DFT results

We ran rev-vdW-DF2 on the band of the rock of CH3 bonded to C (mixed with the rock of CH2 bonded to C and Ru; the higher in wavenumber of 2 such; one mode per cell) at the reacting site after the step O-H* + Ru(EtCp)(dmpd) → O-Ru(dmpd)* + EtCpH (dmpd = 2,4-dimethylpentadienyl) on SiO2(101) (α-cristobalite, 4.9 single silanols/nm²) (1.6 nm² cell) (remark: such values missed their lab check in r2SCAN+rVV10; the product may have lower forms) and found that its ν̃_harm is 1049 cm^-1.